First-principles data

compound	symmetry	system	method	remark	result
4H-SiC	-	substitutional beryllium on the silicon site next to substitutional beryllium on the silicon site (Be_{Si}–Be_{Si}), 4H polytype, charge -1, spin 1/2, on the hexagonal site of Si and the hexagonal site of Si, about C1 symmetry, nucleus: C with 4 Si at 1.88 to 1.93 Å, 2.96 Å from the atom with the most spin	r2SCAN on HSE06 geometries	in a test radical the isotropic part was over 25% off the all-electron value	isotropic ¹³C hyperfine coupling a 16.9 MHz; axial ¹³C hyperfine coupling b (A∥ = a + 2b) 7.21 MHz
C	Fd-3m	Be on C's site next to a vacancy of C, charge -3, spin 1/2, about Cs symmetry, nucleus: C with 4 C at 1.54 to 1.55 Å, 2.47 Å from the atom with the most spin, mean of 4 alike	DD-PBE0 on HSE06 geometries	-	isotropic ¹³C hyperfine coupling a 17.5 MHz; axial ¹³C hyperfine coupling b (A∥ = a + 2b) 2.46 MHz; net spin on the atom (in its Voronoi cell) 0.019 electrons